When a zirconium-for-scandium substitution in Mg2 Pd3 Sc3 (P6_3/mcm, hexagonal) (1 in 12) is calculated with r2SCAN, the lattice constant a is 7.944 Å, the lattice constant c is 5.497 Å, the mean distance from the doped site to its 15 nearest neighbours is 3.197 Å and the change in volume per atom is -0.136 %.
When In2 Zn4 Zr3(010) surface (C2/m, monoclinic) (4.4 Å film) is calculated with r2SCAN, the density of states within about 0.2 eV of the Fermi level is 0.971 states/eV per atom.
We ran PBEsol on In4 Pd5 Pt4 (P-1, triclinic) and found that its density of states within about 0.4 eV of the Fermi level is 0.437 states/eV per atom.
We ran PBEsol+DMFT on double perovskite Bi2MnNiO6 (P2_1/c, monoclinic) and found that its largest lasting moment of a d shell in the paramagnet is 2.959 μB and its largest instantaneous moment of a d shell is 3.143 μB.
We ran mTASK on Pb substituting for Sc in ScAlO3 perovskite (Pnma) (1 in 8) and found that its net spin moment of the cell is 1 μB and its largest spin moment on one atom is 0.307 μB.
When a gallium-for-cadmium substitution (site 5 of 7) in Cd7 S1 Te6 (R3m, rhombohedral) (1 in 21) is calculated with vdW-DF2 (remark: doubtful: it includes the strain energy of another functional's geometry), the substitution energy is 0.43 eV.
When NaBiHf2O6 (C2/m) is calculated with r2SCAN, the lattice constant a is 11.16 Å, the lattice constant b is 5.711 Å and the lattice constant c is 5.609 Å.
We ran HSE06 on Co1 Cu1 Ni2 (P4/mmm, tetragonal) (remark: doubtful: the cells may be in different spin or electronic states, so their differences needn't come from the stated change) and found that its density of states within about 0.2 eV of the Fermi level is 0.268 states/eV per atom, its spin polarisation near the Fermi level is -28.75 % and its largest spin moment on one atom is 2.245 μB.
When O6 S2 Se1 Yb6 (P-31m, trigonal) is calculated with PBEsol, the bulk modulus is 137 GPa.
When the (001) surface of CaZnP (C2/m) (18.8 Å film) is calculated with PBEsol, the electron affinity is 2.18 eV.
We ran PET-OMat-S (machine-learned potential) on S1 Se2 Y2 (Immm, orthorhombic) and found that its formation energy is -1.96 eV/atom.
When neutral interstitial hydrogen in Ba4 S2 Sb1 (P2_1/m, monoclinic) (28-atom cell, from the pure elements) is calculated with BEEF-vdW (remark: doubtful: it includes the strain energy of another functional's geometry), the formation energy is -1.20 eV.
We ran PBEsol on a cobalt-for-nickel substitution in Mg1 Ni1 Sn2 (Cmmm, orthorhombic) (1 in 9) and found that its substitution energy is 0.36 eV.
When a bismuth-for-hafnium substitution in Br2 Cl2 Hf1 (P2/c, monoclinic) (1 in 6) is calculated with optB88-vdW (remark: doubtful: the moment doesn't fit the electron count, so bands are partly filled on this k-mesh), the calculated widest gap near the Fermi level is 3.050 eV and the calculated gap between filled and empty levels is 0.000 eV.
We ran vdW-DF3-opt2 on a neutral platinum vacancy (next to 4 Cu and 4 Pt) in Ba2 Cu5 Pt5 (Pmmm, orthorhombic) (24-atom cell) and found that its density of states within about 0.4 eV of the Fermi level is 0.386 states/eV per atom.
We ran MS-B86bl on a zirconium-for-hafnium substitution (6-fold site) in Ti2Ni-type Hf2Rh (1 in 16) and found that its density of states within about 0.4 eV of the Fermi level is 0.861 states/eV per atom.
We ran HSE06 on a neutral gallium antisite on the lanthanum site in Ag1 Ga1 La4 (P4/mcc, tetragonal) (24-atom cell) and found that its density of states within about 0.4 eV of the Fermi level is 0.939 states/eV per atom.
We ran PBEsol+SOC on hexagonal holmium oxide (remark: not the ground state) and found that its largest spin moment on one atom is 3.724 μB and its largest orbital moment on one atom, in size is 3.239 μB.
When Nb substituting for S in tavorite LiFeSO4F (P-1) (1 in 4) is calculated with r2SCAN, the lattice constant a is 5.251 Å, the lattice constant b is 5.512 Å, the lattice constant c is 7.401 Å, the mean distance from the doped site to its 4 nearest neighbours is 1.843 Å and the change in volume per atom is 3.620 %.
We ran r2SCAN on a neutral native gallium interstitial in C1 Ga6 Hf10 (P-31m, trigonal) (34-atom cell, from the pure elements) and found that its formation energy is 0.72 eV.
When a neutral fluorine vacancy (site 3 of 3) in F5 Mg1 Mo1 (C2/c, monoclinic) (28-atom cell) is calculated with r2SCAN (remark: not the ground state), the net spin moment of the cell is 13 μB and the largest spin moment on one atom is 2.276 μB.
We ran HSE06 on Ba1 S1 Se5 Ta2 (Cm, monoclinic) and found that its density is 5.687 g/cm³, its mean distance to the nearest neighbour is 2.518 Å, its lattice constant a is 12.29 Å, its lattice constant b is 4.829 Å, its lattice constant c is 9.772 Å and its β of the conventional cell is 111.1 °.
When a fluorine-for-oxygen substitution in Ca1 Cr1 La2 O6 (R-3, rhombohedral) (1 in 18) is calculated with r2SCAN (remark: doubtful: the cells may differ in a second way, such as a distortion that only some of them made, so their differences needn't come from the stated change), the density of states within about 0.4 eV of the Fermi level is 0.171 states/eV per atom.
We ran PBEsol on Ag5 Pd4 (I4/mmm, tetragonal) (remark: doubtful) and found that its density of states within about 0.4 eV of the Fermi level is 0.642 states/eV per atom.